Calculated properties

## Na₃H₂At (#139), -2% biaxial strain in the (001) plane
rev-vdW-DF2 results
energy relative to the unstrained cell: 5.425 meV/atom
mean in-plane stress, positive in tension: -1.180 GPa

## SnSiC (#164), +3% uniaxial strain along [1-100]
SevenNet-0 (machine-learned potential) results
energy relative to the unstrained cell: 2.873 meV/atom
uniaxial stress, positive in tension: 1.544 GPa

## Si₅C₃Ge₂ (#119), +1.6% biaxial strain in the (001) plane, other dimensions held
DFT-HSE06 results
remark: doubtful
energy relative to the unstrained cell: 6.062 meV/atom

## InGa₂BAs₄ (#160), -2.4% biaxial strain in the (0001) plane
HISS results
energy relative to the unstrained cell: 14.01 meV/atom
mean in-plane stress, positive in tension: -4.536 GPa

## zinc aluminum selenide (#121), +1% biaxial strain in the (110) plane
DFT-PBEsol results
energy relative to the unstrained cell: 1.477 meV/atom
mean in-plane stress, positive in tension: 0.995 GPa

## Mg₃ZnTe₄ (#215), +3% biaxial strain in the (111) plane
DFT-r2SCAN results
energy relative to the unstrained cell: 13.12 meV/atom
mean in-plane stress, positive in tension: 2.094 GPa

## sulfurous anhydride (#19), +3% shear strain between [001] and [010]
rVV10 results
energy relative to the unstrained cell: 0.482 meV/atom
shear stress: 0.301 GPa

## Ba5SSe4 (Immm), +1.6% uniaxial strain along [010]
PET-OMat-S (machine-learned potential) results
energy relative to the unstrained cell: 2.055 meV/atom
uniaxial stress, positive in tension: 1.090 GPa

## SnSe2O6 (P21/c), +2.4% biaxial strain in the (100) plane, other dimensions held
DFT-r2SCAN results
energy relative to the unstrained cell: 5.597 meV/atom
mean in-plane stress, positive in tension: 2.369 GPa

## BaGa (R-3m), +1.5% uniaxial strain along [11-20]
HISS results
energy relative to the unstrained cell: 1.044 meV/atom
uniaxial stress, positive in tension: 0.739 GPa

## Al₂BAs₃ (#156), +1% uniaxial strain along [0001], other dimensions held
DFT-r2SCAN results
energy relative to the unstrained cell: 1.254 meV/atom
uniaxial stress, positive in tension: 2.003 GPa

## Mg₂HgZnTe₄ (#25), +0.8% biaxial strain in the (100) plane
DFT-PBEsol results
energy relative to the unstrained cell: 0.880 meV/atom
mean in-plane stress, positive in tension: 0.547 GPa

## GeSiO4 (Cmmm), +2% biaxial strain in the (001) plane, other dimensions held
rigid-ion Morse (force field) results
energy relative to the unstrained cell: 12.64 meV/atom
mean in-plane stress, positive in tension: 10.64 GPa

## Heusler Co₂MnGa (#225), +0.8% uniaxial strain along [110]
DFT-HSE06 results
remark: doubtful
energy relative to the unstrained cell: 0.387 meV/atom
uniaxial stress, positive in tension: 1.393 GPa

## tetragonal copper tetraiodomercurate, +3% uniaxial strain along [001]
DFT-PBEsol results
energy relative to the unstrained cell: 1.401 meV/atom
uniaxial stress, positive in tension: 0.477 GPa

## CuIr₃ (#65), +2.4% uniaxial strain along [100], other dimensions held
PET-OMat-S (machine-learned potential) results
energy relative to the unstrained cell: 9.899 meV/atom
uniaxial stress, positive in tension: 8.969 GPa

## MgLaCuP₂ (#156), -2.4% biaxial strain in the (11-20) plane, other dimensions held
PET-MAD-S 1.6+D3(BJ) (machine-learned potential) results
energy relative to the unstrained cell: 14.16 meV/atom
mean in-plane stress, positive in tension: -4.953 GPa

## Pb₃SnSeTe₃ (#123), +2% biaxial strain in the (001) plane
DFT-PBEsol results
energy relative to the unstrained cell: 10.15 meV/atom
mean in-plane stress, positive in tension: 2.425 GPa

## KAgF₂ (#194), -3% biaxial strain in the (11-20) plane
vdW-DF-cx results
energy relative to the unstrained cell: 5.388 meV/atom
mean in-plane stress, positive in tension: -1.737 GPa

## Li₂TaBiO₆ (#146), +1.5% biaxial strain in the (0001) plane, other dimensions held
MACE-MPA-0 (machine-learned potential) results
energy relative to the unstrained cell: 3.650 meV/atom
mean in-plane stress, positive in tension: 3.273 GPa

## silver orthothiophosphate (#31), -1% biaxial strain in the (100) plane
r²SCAN+D4 results
energy relative to the unstrained cell: 1.057 meV/atom
mean in-plane stress, positive in tension: -0.812 GPa

## 1T-hafnium(IV) selenide (#164), +2% uniaxial strain along [0001], other dimensions held
r²SCAN+D3(BJ) results
energy relative to the unstrained cell: 0.906 meV/atom
uniaxial stress, positive in tension: 0.631 GPa

## Hg₃ZnSTe₃ (#160), +2.4% biaxial strain in the (11-20) plane
SevenNet-0 (machine-learned potential) results
energy relative to the unstrained cell: 4.494 meV/atom
mean in-plane stress, positive in tension: 1.177 GPa

## L12 Au₃Cu, +1% biaxial strain in the (110) plane
PET-MAD-S 1.6 (machine-learned potential) results
energy relative to the unstrained cell: 1.317 meV/atom
mean in-plane stress, positive in tension: 1.336 GPa